Calculated properties

| Compound | Symmetry | Method | Result |
|---|---|---|---|
| AlIn3AsP3 | Pmm2, No. 25 | HSE06 | max. Γ phonon freq. (computed cell) 406.4 cm⁻¹; ΔH_mix relative to In3AlP4 (Pmm2) and In3AlAs4 (Pmm2) 4.047 meV/atom |
| AlGaAgCuO4 | I-4, No. 82 | SevenNet-0 (machine-learned potential) | max. Γ phonon freq. (computed cell) 702.9 cm⁻¹ |
| gallium tantalate (GaTaO4) | Pnc2, No. 30 | HSE06 | max. Γ phonon freq. (computed cell) 879.6 cm⁻¹ |
| ZrRu2Ge | Fm-3m | PET-OMat-S (machine-learned potential) | max. Γ phonon freq. (computed cell) 247.5 cm⁻¹ |
| BaAg2GeSi | Fmm2 | PET-OMAD-S (machine-learned potential) | max. Γ phonon freq. (computed cell) 287.2 cm⁻¹ |
| AlGaIn2Sb2As2 | P1, No. 1 | HSE06 | max. Γ phonon freq. (computed cell) 341.0 cm⁻¹; ΔH_mix relative to In2GaAlAs4 (I-4) and In2GaAlSb4 (I-4) 14.50 meV/atom |
| TaBaN3 | Cmcm, No. 63 | PBEsol | max. Γ phonon freq. (computed cell) 1156 cm⁻¹ |
| LuSeH | P-6m2, No. 187 | r2SCAN | max. Γ phonon freq. (computed cell) 1106 cm⁻¹ |
| Fe2AuC | C2/m | PET-OMat-S (machine-learned potential) | max. Γ phonon freq. (computed cell) 702.5 cm⁻¹ |
| BiBa2SbO6 | C2/m, No. 12 | r2SCAN | max. Γ phonon freq. (computed cell) 683.9 cm⁻¹; ΔH_mix relative to BaBiO3 (P-1) and BaSbO3 (P-1) -139.5 meV/atom |
| As2S2Se | Pnnm, No. 58 | PET-OMat-S (machine-learned potential) | max. Γ phonon freq. (computed cell) 323.1 cm⁻¹ |
| InGaSbAs | Cc | PBEsol | max. Γ phonon freq. (computed cell) 246.3 cm⁻¹; ΔH_mix relative to InGaAs2 (I-42d) and InGaSb2 (I-42d) 11.22 meV/atom |
| AlRbCl6 | P1, No. 1 | r2SCAN | max. Γ phonon freq. (computed cell) 497.0 cm⁻¹ |
| Al2PdRu2 | Fmm2, No. 42 | PET-OMat-S (machine-learned potential) | max. Γ phonon freq. (computed cell) 346.8 cm⁻¹ |
| Ga3Te2 | C2/m, No. 12 | MACE-MPA-0 (machine-learned potential) | max. Γ phonon freq. (computed cell) 129.7 cm⁻¹ |
| NbRb2SeBr3Cl2 | Fmm2, No. 42 | r2SCAN | max. Γ phonon freq. (computed cell) 342.1 cm⁻¹; ΔH_mix relative to Rb2NbSeCl5 (I4mm) and Rb2NbSeBr5 (I4mm) -1.950 meV/atom |